First-principles data

1. α-cristobalite SiO2(101) slab bearing 4.9 single silanols (≡Si-OH) per square nanometer of surface, band of the rock of CH3 bonded to N (the 3rd highest in wavenumber of 3 such; 3 modes per cell) at the reacting site after the step O-Mo(NMe2)3* → O-MoH(NMe2)2* + MeN=CH2 (earlier: Mo(NMe2)4 binds at O-H and loses NMe2 as HNMe2), 1.6 nm² surface cell: r2SCAN+rVV10 (remark: such values missed their lab check in r2SCAN+rVV10; the product may have lower forms) harmonic wavenumber (intensity-weighted mean) 1066 cm-1, harmonic wavenumber with D in place of H 823 cm-1